gas-phase dissociative electron attachment e⁻ + HNEtMe → NEtMe⁻ + H, parent molecule: ethylmethylamine; PBE0-D3(BJ)//ωB97X-D3(BJ) (remark: not checked against measurements); thermochemical threshold E$_{th}$(0 K) 3.28 eV
unsupported (0001) slab of corundum-type α-Al$_2$O$_3$ (space group R-3c) containing 8 cation layers, indexed on a 4.8 × 4.8 × 13.0 Å cell, with 1 HF taken up on each face per 20 Å² cell; r²SCAN+rVV10 (remark: not checked against measurements); surface energy σ (mean of both faces, relative to the crystal and free HF at 0 K) 0.3 J/m²; total energy referenced to the bulk alpha phase (corundum structure, R-3c) and isolated HF molecules (T = 0 K) 44.4 meV per cation; integral adsorption energy per HF, starting from the uncovered film (negative for exothermic uptake) -2.267 eV